Calculated properties

the gas-phase dissociative electron attachment e⁻ + SO2Cl2 → SO2Cl + Cl⁻
functional: PBE0-D3(BJ)//ωB97X-D3(BJ)
remark: not checked against measurements
thermochemical reaction threshold ΔE(0 K): -0.97 eV

gas-phase reaction e + AlCl2(NCO) → NCO⁺ + AlCl2 + 2e
functional: ωB97M-V//ωB97X-D3(BJ)
remark: not checked against measurements
thermochemical reaction threshold ΔE(0 K): 16.88 eV

gas-phase dissociative electron attachment e⁻ + AlMe3(CO) → AlMe2(CO)⁻ + CH3
functional: PBE0-D3(BJ)//ωB97X-D3(BJ)
remark: not checked against measurements
thermochemical reaction threshold ΔE(0 K): 2.20 eV

the gas-phase dissociative ionization e⁻ + CoF2 → CoF⁺ + F + 2 e⁻
functional: CCSD(T)//ωB97X-D3(BJ)
remark: not checked against measurements
thermochemical reaction threshold ΔE(0 K): 14.10 eV

Cl⁻ formation via the gas-phase ion-pair process CrCl + e → Cl⁻ + Cr⁺ + e
functional: r2SCAN-D4//ωB97X-D3(BJ)
remark: not checked against measurements
thermochemical reaction threshold ΔE(0 K): 7.64 eV

gas-phase dissociative attachment (e + Ni(CO)(N2) → N2 + Ni(CO)⁻)
functional: ωB97M-V//ωB97X-D3(BJ)
remark: not checked against measurements
thermochemical reaction threshold ΔE(0 K): 0.64 eV

gas-phase dissociative electron attachment e⁻ + GaMe(NH3) → Ga(NH3)⁻ (as loosely held pieces) + CH3
functional: CCSD(T)//ωB97X-D3(BJ)
remark: not checked against measurements
thermochemical reaction threshold ΔE(0 K): 2.52 eV

gas-phase dissociative ionization e⁻ + GaMe3(OMe2) → GaMe3⁺ + Me2O + 2 e⁻
functional: r2SCAN-D4//ωB97X-D3(BJ)
remark: not checked against measurements
thermochemical reaction threshold ΔE(0 K): 8.89 eV

gas-phase electron collision with CF3CH=CHF that yields a singly charged atomic fluorine cation, neutral CHFCHCF2 and 2 free electrons, parent molecule: (E)-1,3,3,3-tetrafluoropropene
functional: PBE0-D3(BJ)//ωB97X-D3(BJ)
thermochemical reaction threshold ΔE(0 K): 22.16 eV

gas-phase dissociative ionization e⁻ + Ta(NEt)Cl3 → TaCl3⁺ + NEt + 2 e⁻
functional: ωB97M-V//ωB97X-D3(BJ)
remark: not checked against measurements
thermochemical reaction threshold ΔE(0 K): 13.63 eV

the gas-phase dissociative ionization e⁻ + SiBr2I → SiBrI + Br⁺ + 2 e⁻
functional: B2GP-PLYP-D3(BJ)//ωB97X-D3(BJ)
remark: not checked against measurements
thermochemical reaction threshold ΔE(0 K): 13.93 eV

gas-phase dissociative ionization e⁻ + SiF3(dmp) → SiF2(dmp)⁺ + F + 2 e⁻, dmp: 3-dimethylaminopropyl
functional: PBE0-D3(BJ)//ωB97X-D3(BJ)
remark: not checked against measurements
thermochemical reaction threshold ΔE(0 K): 11.09 eV

dissociative electron capture by PtCl yielding Pt⁻ + Cl in the gas phase
functional: ωB97M-V//ωB97X-D3(BJ)
remark: not checked against measurements; unsure, as CCSD(T) disagrees
thermochemical reaction threshold ΔE(0 K): 1.67 eV

the gas-phase dissociative ionization e⁻ + GaMe(tBu) → Ga(tBu)⁺ + CH3 + 2 e⁻
functional: B2GP-PLYP-D3(BJ)//ωB97X-D3(BJ)
remark: not checked against measurements
thermochemical reaction threshold ΔE(0 K): 8.20 eV

gas-phase dissociative electron attachment e⁻ + W(tBu)Cl5 → WCl5 + tBu⁻
functional: PBE0-D3(BJ)//ωB97X-D3(BJ)
remark: not checked against measurements
thermochemical reaction threshold ΔE(0 K): 0.75 eV

gas-phase dissociative electron attachment e⁻ + ZnEt(SMe) → ZnEt⁻ + SMe
functional: ωB97M-V//ωB97X-D3(BJ)
remark: not checked against measurements
thermochemical reaction threshold ΔE(0 K): 2.55 eV